Crystal  Symmetry  Case  Method  Remark  Result
Ga3 In1 P4  R3m  -  HSE06 hybrid DFT  -  calculated smallest direct gap 1.908 eV
As1 Cl1 S1  P3m1  -  r2SCAN+D3(BJ)  -  calculated smallest direct gap 1.743 eV
Mo1 Pd10 Ta1  C2/m  -  DFT (PBEsol)  without LO-TO splitting  highest zone-center phonon 235 cm-1
Au1 Ba2 O6 Sc1  Fm-3m  -  HSE06 hybrid DFT  -  lowest optical phonon at the zone centre (negative if imaginary) 118.8 cm⁻¹
Hg1 Pb2 Se1 Te2  Imm2  -  HSE06 hybrid DFT  -  calculated band gap 0.00 eV
Ba1 Cr1 O6 Sr1 Ta1  F-43m  -  HSE06 hybrid DFT  not the ground state  formation energy -2.96 eV/atom
Ag1 Bi1 O2  P2_1/m  -  r2SCAN meta-GGA  -  shortest distance from Bi to another atom 2.145 Å
Pd3In2  I4/mmm  on the lattice of Pd3Al2  r2SCAN meta-GGA  -  mean distance to the nearest neighbour 2.617 Å; mean distance from the In site to its 8 nearest neighbours 2.642 Å